{"formula": "ordered Mg0.5Zn0.5S0.75Se0.25", "sg": "No. 160", "case": "Cu_Zn defect (next to 4 S), 1 in 8", "xc": "r2SCAN+D4", "substitution energy [eV]": 2.06}